crystal; symmetry; system; method; density of states within about 0.4 eV of the Fermi energy [states/eV per atom]
BaAg₂Sn₂; Fmmm, no. 69; -; r²SCAN+SOC; 0.380
Hf₄GeSi; P4/mcc, no. 124; titanium substituting for hafnium (Ti(Hf)), 1/16 substitution; r2SCAN meta-GGA; 0.411
Ti₃TaAl₈; Amm2, no. 38; neutral titanium vacancy (V(Ti)) (site 1 of 3), 36 atoms per supercell; SCAN+rVV10; 0.413
Ru₇CoAl₈; Cmmm, no. 65; -; vdW-DF-C09; 0.749